a-GaZnO (Ga:Zn = 5:1), H atom (of a hydroxyl; nearest O at 1.001 and 1.61 Å; its O has Ga at 1.90 Å (which has 4 O), Ga at 2.01 Å (5 O)) at interstitial H (charge -1; as a hydroxyl; nearest metals Ga at 2.3 Å, Ga at 2.4 Å, Ga at 2.6 Å, Zn at 2.7 Å and Ga at 3.1 Å) | r²SCAN (remark: such values missed their lab check, which had only other elements; a learned potential made the glass; metals trap two of the electrons) | ²H QCC (C_Q): 0.186 MHz | quadrupole asymmetry parameter η: 0.10
amorphous In-Zn oxide (In:Zn = 1:1), H atom (of a hydroxyl; nearest O at 0.991 and 1.66 Å; its O has Zn at 1.98 Å (which has 3 O), In at 2.30 Å (6 O), Zn at 2.40 Å (5 O)) at interstitial H (charge -1; as a hydroxyl; nearest metals Zn at 2.3 Å, In at 2.5 Å, Zn at 2.5 Å, Zn at 2.7 Å and In at 3.0 Å) | r²SCAN (remark: such values missed their lab check, which had only other elements; a learned potential made the glass; it may ionize in a larger cell; metals trap two of the electrons, and in HSE06 such forms are almost never as stable as charge +1; includes a lasting rearrangement of the glass) | ²H QCC (C_Q): 0.210 MHz | quadrupole asymmetry parameter η: 0.13
a-InGaO (In:Ga = 1:5), H atom (of a hydroxyl; nearest O at 0.974 and 2.08 Å; its O has Ga at 1.94 Å (which has 5 O), Ga at 2.02 Å (5 O)) at interstitial H (charge +1; as a hydroxyl; nearest metals Ga at 2.4 Å, Ga at 2.5 Å, Ga at 2.9 Å, In at 3.0 Å and Ga at 3.1 Å) | r²SCAN (remark: such values missed their lab check, which had only other elements; a learned potential made the glass; includes a lasting rearrangement of the glass) | ²H QCC (C_Q): 0.273 MHz | quadrupole asymmetry parameter η: 0.06
a-InZnO (In:Zn = 1:3), H atom (neighbours Zn at 1.76 Å (which has 3 O), Zn at 1.80 Å (3 O), Zn at 1.91 Å (3 O); nearest O at 2.77 and 2.84 Å) at an O vacancy holding two H (charge +2; as one H on metal and a hydroxyl; the missing O was bonded to 4 Zn; nearest metals Zn at 1.9 Å, Zn at 1.9 Å, Zn at 2.1 Å, Zn at 3.2 Å and Zn at 3.4 Å) | r²SCAN (remark: such values missed their lab check, which had only other elements; a learned potential made the glass) | ²H QCC (C_Q): -0.037 MHz | quadrupole asymmetry parameter η: 0.56